Q: What does r²SCAN-D4/SMD//B3LYP-D4 give for the aqueous cleavage of the In-N bond of In(NH2)2(NH3)-NHIn(NH2)2(NH3) (a cluster model of InN) by F⁻ (3 further explicit waters, etchant at 1 mol/L, a path on which the metal first binds the new group) (remark: this method missed its lab check; includes the metal's uptake of water; the metal may hold too few waters; forms with a further bridge, which can be much lower, were left out)?
A: The Gibbs free energy of the reactant complex relative to the separated reactants at 25 °C is -118.5 kJ/mol, the ΔG_TS1 relative to the sum of the isolated reactants (In–F bond making, T = 25 °C) is -80.3 kJ/mol, the ΔG(separated reactants → intermediate) at 25 °C, with the bond still intact and a new ligand other than water on the metal is -104.1 kJ/mol, the Gibbs free energy of TS2 (In–N bond cleavage) relative to the separated reactants at 25 °C is -75.7 kJ/mol and the relative Gibbs energy of the post-reaction complex (25 °C, separated reactants as zero) is -90.3 kJ/mol.

Q: What does DLPNO-CCSD(T)/CBS//B3LYP-D4 plus ωB97M-V/SMD solvation give for the aqueous SiH2(OH)-SnH3 + HF2⁻ reaction (Si–Sn cleavage, SiGeSn cluster model) (with 3 extra explicit water molecules and 1 M etchant, via an associative route) (remark: this method missed its lab check)?
A: The Gibbs free energy of the reactant complex relative to the separated reactants at 25 °C is 24.1 kJ/mol, the relative free energy ΔG of the adduct IM1 at 25 °C (separated reactants taken as zero) is 34.8 kJ/mol, the G_rel of intermediate 2 after bond scission and attachment of a new group to the center (25 °C, reference: separated reactants) is -6.5 kJ/mol, the ΔG‡ of TS3 for Si–F formation with H transfer at 25 °C, measured from the separated reactants is 18.9 kJ/mol, the Gibbs free energy of intermediate 3 (bond cleaved, new group on the central atom) relative to the separated reactants at 25 °C is -0.8 kJ/mol and the free energy of intermediate INT4 relative to the separated reactants, cleaved bond and new group on the reacting centre, 25 °C is -18.8 kJ/mol.

Task: estimate the r²SCAN-D4/SMD//B3LYP-D4 result for the aqueous SiF3-NHCH3 + HF2⁻ reaction (Si–N cleavage, SiCN cluster model) (with 3 extra explicit water molecules and 1 M etchant, via an associative route) (remark: this method missed its lab check).
Answer: Gibbs free energy of the reactant complex relative to the separated reactants at 25 °C 23.5 kJ/mol, relative free energy ΔG of the adduct IM1 at 25 °C (separated reactants taken as zero) -25.7 kJ/mol, Gibbs free energy of TS2 (2 H transfers) relative to the separated reactants at 25 °C -20.9 kJ/mol, ΔG(separated reactants → adduct Int2) at 25 °C -61.5 kJ/mol, free energy of the Si–F bond-forming transition state TS3 relative to the isolated reactants at 25 °C -45.2 kJ/mol and ΔG(separated reactants → adduct IM3) at 25 °C -116.0 kJ/mol

Q: What does PBE0-D3(BJ)/SMD//B3LYP-D4 give for the aqueous cleavage of the Si-Si bond of SiH(OSiH3)2-SiH3 (a cluster model of silicon's native oxide) by HF2⁻ with NH4⁺ (3 further explicit waters, etchant at 1 mol/L, its parts already together, associative path) (remark: this method missed its lab check)?
A: The Gibbs free energy of the reactant complex relative to the separated reactants at 25 °C is 34.0 kJ/mol, the ΔG‡(TS1) relative to separated reactants (Si–F formation + 2 H transfers, 25 °C) is 56.6 kJ/mol, the ΔG of the adduct intermediate with respect to the separate reactants at 25 °C is 36.1 kJ/mol, the ΔG‡ of TS2 for Si–Si scission with 2 H transfers at 25 °C, measured from the separated reactants is 78.8 kJ/mol and the relative Gibbs energy of the post-reaction complex (25 °C, separated reactants as zero) is -88.3 kJ/mol.

Q: What does r²SCAN-D4/SMD//B3LYP-D4 give for the aqueous cleavage of the Si-B bond of SiH2(OH)-BH3⁻ (a cluster model of boron-doped silicon) by OH⁻ with N(CH3)4⁺ (extra explicit H2O: 3, etchant: 1 mol/L, preassociated, pathway: direct, no adduct) (remark: this method missed its lab check)?
A: The Gibbs free energy of the reactant complex relative to the separated reactants at 25 °C is 2.7 kJ/mol, the ΔG(TS1) vs. separated reactants (H transfer, 25 °C) is 121.8 kJ/mol, the ΔG (separated reactants → intermediate, bond uncleaved, T = 25 °C) is 54.9 kJ/mol, the Gibbs energy of the second transition state relative to the separated reactants (Si-O forms, Si-B breaks and 2 H transfers, 25 °C) is 104.8 kJ/mol and the relative Gibbs energy of the post-reaction complex (25 °C, separated reactants as zero) is -108.7 kJ/mol.

Q: What does ωB97M-V/C-PCM//B3LYP-D4 give for Zr–O bond cleavage by HCl in the zirconium silicate cluster model Zr(OSiH3)2(OH)-OSiH3 in aqueous solution (3 more waters included explicitly, 1 mol dm⁻³ etchant with its components already associated, metal first takes up the new ligand) (remark: this method missed its lab check; includes the metal's uptake of water; the metal may hold too few waters; forms with a further bridge, which can be much lower, were left out)?
A: The Gibbs free energy of the reactant complex relative to the separated reactants at 25 °C is -87.3 kJ/mol, the ΔG_TS1 relative to the sum of the isolated reactants (Zr–Cl bond making, T = 25 °C) is -58.4 kJ/mol, the free energy of intermediate 1 (bond not yet cleaved, new ligand other than water bound to the metal) at 25 °C with respect to the separated reactants is -95.9 kJ/mol, the Gibbs free energy of TS2 (3 H transfers) relative to the separated reactants at 25 °C is -33.0 kJ/mol, the free energy of intermediate 2, with the bond unbroken and a new non-aqua ligand on the metal centre, relative to the isolated reactants at 25 °C is -62.6 kJ/mol and the ΔG(separated reactants → Zr-O cleavage TS3) at 25 °C is -41.6 kJ/mol.

Task: estimate the ωB97M-V/C-PCM//B3LYP-D4 result for aqueous F⁻ attack on the Si-H bond of Si(SiH3)F2-H, a cluster model of silicon, in the presence of NH4⁺ (associative reaction path, 1 M etchant as a preformed complex, 3 added explicit waters) (remark: this method missed its lab check).
Answer: Gibbs free energy of the reactant complex relative to the separated reactants at 25 °C 23.2 kJ/mol, Gibbs energy of the first transition state relative to the separated reactants (Si-F forms and Si-O forms, 25 °C) 56.5 kJ/mol, ΔG of the adduct intermediate with respect to the separate reactants at 25 °C 13.7 kJ/mol, G_TS2 − ΣG(isolated reactants) at 25 °C (cleavage of the Si–H bond accompanied by 3 H transfers) 73.7 kJ/mol and relative Gibbs energy of the post-reaction complex (25 °C, separated reactants as zero) -112.2 kJ/mol

Q: What does PBE0-D3(BJ)/SMD//B3LYP-D4 give for the breaking of the silicon-silicon bond in Si(SiH3)2(OH)-SiH3 (a molecular model of silicon) by NH3 under aqueous conditions (with 3 extra explicit water molecules and 1 M etchant, via an associative route) (remark: this method missed its lab check)?
A: The Gibbs free energy of the reactant complex relative to the separated reactants at 25 °C is 10.7 kJ/mol, the relative free energy ΔG of the adduct IM1 at 25 °C (separated reactants taken as zero) is 56.7 kJ/mol, the G_rel of intermediate 2 after bond scission and attachment of a new group to the center (25 °C, reference: separated reactants) is 105.8 kJ/mol, the G(TS3, H transfer) − G(isolated reactants) at 25 °C is 103.4 kJ/mol and the relative Gibbs energy of the post-reaction complex (25 °C, separated reactants as zero) is -9.4 kJ/mol.

Q: What does ωB97M-V/C-PCM//B3LYP-D4 give for the oxidation of the Ge–Si bond in the SiGe cluster model Ge(SiH3)(OH)2-SiH3 by H2O2 in aqueous solution (additional explicit waters: none, etchant: 1 mol/L, oxidation mechanism: stepwise) (remark: this method missed its lab check)?
A: The Gibbs free energy of the reactant complex relative to the separated reactants at 25 °C is 20.6 kJ/mol, the first transition-state free energy with respect to infinitely separated reactants (germanium–oxygen bond formation and hydrogen transfer, 25 °C) is 111.5 kJ/mol, the relative free energy ΔG of the adduct IM1 at 25 °C (separated reactants taken as zero) is 89.7 kJ/mol, the Gibbs energy of the second transition state relative to the separated reactants (Si-O forms and Ge-O breaks, 25 °C) is 112.8 kJ/mol, the Gibbs energy of the second intermediate relative to the separated reactants, with the bond intact, 25 °C is 96.0 kJ/mol and the ΔG(separated reactants → Ge-Si cleavage TS3) at 25 °C is 102.1 kJ/mol.

Task: estimate the LC-ωPBE-D3(BJ)/SMD//B3LYP-D4 result for the aqueous cleavage of the Ge-O bond of Ge(OGeH3)2(OH)-OGeH3 (a cluster model of GeO2) by HF with H3O⁺ (3 further explicit waters, etchant at 1 mol/L, its parts already together, associative path) (remark: this method missed its lab check).
Answer: Gibbs free energy of the reactant complex relative to the separated reactants at 25 °C 12.1 kJ/mol, ΔG‡(TS1) relative to separated reactants (Ge–F formation + 2 H transfers, 25 °C) 38.3 kJ/mol, ΔG of the adduct intermediate with respect to the separate reactants at 25 °C 8.6 kJ/mol, Gibbs free energy of TS2 (Ge–O bond cleavage) relative to the separated reactants at 25 °C 24.4 kJ/mol and relative Gibbs energy of the post-reaction complex (25 °C, separated reactants as zero) 9.2 kJ/mol

Q: What does LC-ωPBE-D3(BJ)/SMD//B3LYP-D4 give for the aqueous cleavage of the Si-O bond of Si(OH)3-OH by acid hydrolysis with H3O⁺ (6 further explicit waters, etchant at 1 mol/L, associative path) (remark: this method missed its lab check; probably too high, as the hydronium must stay beside the bond)?
A: The Gibbs free energy of the reactant complex relative to the separated reactants at 25 °C is 18.7 kJ/mol, the relative free energy ΔG of the adduct IM1 at 25 °C (separated reactants taken as zero) is 63.4 kJ/mol, the ΔG(separated reactants → adduct Int2) at 25 °C is 63.0 kJ/mol, the ΔG(separated reactants → Si-O cleavage TS3) at 25 °C is 67.3 kJ/mol and the relative Gibbs energy of the post-reaction complex (25 °C, separated reactants as zero) is 21.5 kJ/mol.

Task: estimate the ωB97M-V/SMD//B3LYP-D4 result for F⁻-mediated splitting of Si(OH)2F-OSiH3 (SiO2 model cluster) at its Si–O bond under aqueous conditions (with 2 extra explicit water molecules and 1 M etchant, via an associative route) (remark: this method missed its lab check).
Answer: Gibbs free energy of the reactant complex relative to the separated reactants at 25 °C -3.9 kJ/mol, ΔG_TS1 relative to the sum of the isolated reactants (Si–F bond making, T = 25 °C) 2.8 kJ/mol, ΔG of the adduct intermediate with respect to the separate reactants at 25 °C -15.5 kJ/mol, Gibbs free energy of TS2 (Si–O bond cleavage) relative to the separated reactants at 25 °C 39.4 kJ/mol and relative Gibbs energy of the post-reaction complex (25 °C, separated reactants as zero) -4.0 kJ/mol

Q: What does LC-ωPBE-D3(BJ)/SMD//B3LYP-D4 give for the aqueous reaction of HF with TiF3-NH2 (a model cluster for the oxidised surface of titanium nitride) that breaks the Ti–N bond (3 additional explicit water molecules, 1 M etchant, pathway in which the metal first binds the incoming group) (remark: this method missed its lab check; includes the metal's uptake of water; the metal may hold too few waters)?
A: The Gibbs free energy of the reactant complex relative to the separated reactants at 25 °C is -92.8 kJ/mol, the first transition-state free energy with respect to infinitely separated reactants (titanium–fluorine bond formation and hydrogen transfer, 25 °C) is -65.6 kJ/mol, the ΔG(separated reactants → intermediate) at 25 °C, with the bond still intact and a new ligand other than water on the metal is -130.9 kJ/mol, the Gibbs free energy of TS2 (Ti–N bond cleavage) relative to the separated reactants at 25 °C is -67.5 kJ/mol and the relative Gibbs energy of the post-reaction complex (25 °C, separated reactants as zero) is -134.3 kJ/mol.

Task: estimate the ωB97M-V/C-PCM//B3LYP-D4 result for the aqueous cleavage of the Si-N bond of Si(NHSiH3)F2-NHSiH3 (a cluster model of silicon nitride) by HF2⁻ with NH4⁺ (3 further explicit waters, etchant at 1 mol/L, its parts already together, associative path) (remark: this method missed its lab check).
Answer: Gibbs free energy of the reactant complex relative to the separated reactants at 25 °C 26.0 kJ/mol, ΔG_TS1 relative to the sum of the isolated reactants (Si–F bond making, T = 25 °C) 38.4 kJ/mol, relative free energy ΔG of the adduct IM1 at 25 °C (separated reactants taken as zero) 4.9 kJ/mol, Gibbs free energy of TS2 (2 H transfers) relative to the separated reactants at 25 °C 26.4 kJ/mol, ΔG(separated reactants → adduct Int2) at 25 °C 5.5 kJ/mol and free energy of the Si–F bond-forming transition state TS3 relative to the isolated reactants at 25 °C 22.9 kJ/mol

Task: estimate the ωB97M-V/C-PCM//B3LYP-D4 result for the oxidation of the In–As bond in the InAs cluster model In(OH)2(H2O)-AsH2 by H2O2 in aqueous solution (1 additional explicit water molecule(s), etchant 1 mol/L, stepwise oxidation) (remark: this method missed its lab check; includes the metal's uptake of water; the metal may hold too few waters).
Answer: Gibbs free energy of the reactant complex relative to the separated reactants at 25 °C -10.7 kJ/mol, Gibbs energy of the first intermediate relative to the separated reactants, with the bond whole and no new group other than water on the metal after the oxidant has split, 25 °C -227.6 kJ/mol, ΔG of TS2 vs. separated reactants (In–O formation, 25 °C) -217.8 kJ/mol, Gibbs energy of the second intermediate relative to the separated reactants (with the bond whole and a new group other than water on the metal after the oxidant has split, 25 °C) -224.7 kJ/mol, ΔG(separated reactants → In-As cleavage TS3) at 25 °C -237.7 kJ/mol and relative Gibbs energy of the post-reaction complex (25 °C, separated reactants as zero) -266.4 kJ/mol

Q: What does PBE0-D3(BJ)/SMD//B3LYP-D4 give for the oxidation of the Si–Ge bond in the SiGe cluster model Si(GeH3)(OH)2-GeH3 by HO2⁻ in water (additional explicit waters: none, etchant: 1 mol/L, oxidation mechanism: stepwise) (remark: this method missed its lab check; with so few waters the separated reactants lie too high, so the etchant seems too reactive)?
A: The Gibbs free energy of the reactant complex relative to the separated reactants at 25 °C is -34.4 kJ/mol, the first transition-state free energy with respect to infinitely separated reactants (silicon–oxygen bond formation and hydrogen transfer, 25 °C) is 4.8 kJ/mol, the ΔG of the adduct intermediate with respect to the separate reactants at 25 °C is -40.1 kJ/mol, the ΔG(TS2) vs. separated reactants (Ge–O forming, Si–Ge and O–O breaking, H transfer, 25 °C) is -27.4 kJ/mol and the relative Gibbs energy of the post-reaction complex (25 °C, separated reactants as zero) is -482.0 kJ/mol.

Task: estimate the ωB97M-V/SMD//B3LYP-D4 result for aqueous hydrolytic cleavage of the Si-O bond of SiF3-OSiH3 (SiO2 cluster model) with acetic acid assistance (with 3 extra explicit water molecules and 1 M etchant, via an associative route) (remark: this method missed its lab check).
Answer: Gibbs free energy of the reactant complex relative to the separated reactants at 25 °C 22.3 kJ/mol, relative free energy ΔG of the adduct IM1 at 25 °C (separated reactants taken as zero) 12.5 kJ/mol, ΔG of TS2 vs. separated reactants (Si–O formation, 25 °C) 25.2 kJ/mol, ΔG(separated reactants → adduct Int2) at 25 °C 3.2 kJ/mol, free energy of the third transition state (2 hydrogen transfers) relative to the isolated reactants at 25 °C 21.8 kJ/mol and ΔG(separated reactants → adduct IM3) at 25 °C 18.0 kJ/mol

Task: estimate the ωB97M-V/C-PCM//B3LYP-D4 result for the aqueous oxidation of the Si-Si bond of SiF3-SiH2BH3⁻ (a cluster model of boron-doped silicon) by H2O2 (3 further explicit waters, etchant at 1 mol/L, multistep oxidation) (remark: this method missed its lab check).
Answer: Gibbs free energy of the reactant complex relative to the separated reactants at 25 °C 36.3 kJ/mol, ΔG of the adduct intermediate with respect to the separate reactants at 25 °C 70.3 kJ/mol, ΔG‡ of TS2 for Si–O formation with Si–Si cleavage, O–O cleavage and H transfer at 25 °C, measured from the separated reactants 99.7 kJ/mol and relative Gibbs energy of the post-reaction complex (25 °C, separated reactants as zero) -497.4 kJ/mol

Q: What does PBE0-D3(BJ)/SMD//B3LYP-D4 give for aqueous-phase Si–C bond cleavage by H2O in a Si(OH)3-CH3 cluster model of low-k organosilicate glass (cluster + 6 explicit waters, pure water medium, dissociative) (remark: this method missed its lab check)?
A: The Gibbs free energy of the reactant complex relative to the separated reactants at 25 °C is 3.4 kJ/mol, the Gibbs energy of the first transition state relative to the separated reactants (Si-C breaks and 3 H transfers, 25 °C) is 181.3 kJ/mol, the G_rel of the intermediate (bond cleaved without replacement, T = 25 °C, isolated reactants as zero) is 110.3 kJ/mol and the relative Gibbs energy of the post-reaction complex (25 °C, separated reactants as zero) is -74.3 kJ/mol.

Task: estimate the LC-ωPBE-D3(BJ)/SMD//B3LYP-D4 result for the aqueous cleavage of the Sn-O bond of Sn(CH3)(OH)2-OSn(OH)2CH3 (a cluster model of a tin-oxo resist) by acetic acid (3 further explicit waters, etchant at 1 mol/L, a path on which the metal first binds the new group) (remark: this method missed its lab check; includes the metal's uptake of water; the metal may hold too few waters; forms with a further bridge, which can be much lower, were left out).
Answer: Gibbs free energy of the reactant complex relative to the separated reactants at 25 °C -25.8 kJ/mol and ΔG(separated reactants → intermediate) at 25 °C, with the bond still intact and a new ligand other than water on the metal -39.1 kJ/mol

Q: What does ωB97M-V/SMD//B3LYP-D4 give for the aqueous cleavage of the Ge-Si bond of GeH2F-SiH3 (a cluster model of SiGe) by HF2⁻ (3 further explicit waters, etchant at 1 mol/L, associative path) (remark: this method missed its lab check)?
A: The Gibbs free energy of the reactant complex relative to the separated reactants at 25 °C is 13.1 kJ/mol, the relative free energy ΔG of the adduct IM1 at 25 °C (separated reactants taken as zero) is 15.1 kJ/mol, the G_rel of intermediate 2 after bond scission and attachment of a new group to the center (25 °C, reference: separated reactants) is 148.2 kJ/mol and the relative Gibbs energy of the post-reaction complex (25 °C, separated reactants as zero) is -19.7 kJ/mol.

Task: estimate the ωB97M-V/SMD//B3LYP-D4 result for the aqueous cleavage of the Si-C bond of Si(OH)-CH2 at a corner of the cage Si4(CH2)6, whose other corners bear H (a cluster model of SiC) by water (cluster + 3 explicit waters, pure water medium, dissociative) (remark: this method missed its lab check).
Answer: Gibbs free energy of the reactant complex relative to the separated reactants at 25 °C 18.2 kJ/mol, Gibbs energy of the first transition state relative to the separated reactants (Si-C breaks and 3 H transfers, 25 °C) 208.5 kJ/mol, G_rel of the intermediate (bond cleaved without replacement, T = 25 °C, isolated reactants as zero) 107.5 kJ/mol and relative Gibbs energy of the post-reaction complex (25 °C, separated reactants as zero) -54.9 kJ/mol

Q: What does ωB97M-V/C-PCM//B3LYP-D4 give for the aqueous cleavage of the Si-O bond of Si(OH)3-OH by water (helped by H2PO4⁻) (with 3 extra explicit water molecules and 1 M etchant, via an associative route) (remark: this method missed its lab check)?
A: The Gibbs free energy of the reactant complex relative to the separated reactants at 25 °C is -5.9 kJ/mol, the relative free energy ΔG of the adduct IM1 at 25 °C (separated reactants taken as zero) is 48.4 kJ/mol, the G(TS2) − G(separated reactants) for H transfer at 25 °C is 53.4 kJ/mol, the ΔG(separated reactants → adduct Int2) at 25 °C is 45.5 kJ/mol, the ΔG(separated reactants → Si-O cleavage TS3) at 25 °C is 53.7 kJ/mol and the relative Gibbs energy of the post-reaction complex (25 °C, separated reactants as zero) is 5.9 kJ/mol.

Task: estimate the ωB97M-V/SMD//B3LYP-D4 result for F⁻-mediated splitting of Ge(OH)3-OGe(OH)3 (GeO2 model cluster) at its Ge–O bond under aqueous conditions (with 2 extra explicit water molecules and 1 M etchant, via an associative route) (remark: this method missed its lab check).
Answer: Gibbs free energy of the reactant complex relative to the separated reactants at 25 °C -11.2 kJ/mol, ΔG_TS1 relative to the sum of the isolated reactants (Ge–F bond making, T = 25 °C) 1.0 kJ/mol, ΔG of the adduct intermediate with respect to the separate reactants at 25 °C -20.1 kJ/mol, Gibbs free energy of TS2 (Ge–O bond cleavage) relative to the separated reactants at 25 °C 37.5 kJ/mol and relative Gibbs energy of the post-reaction complex (25 °C, separated reactants as zero) -18.2 kJ/mol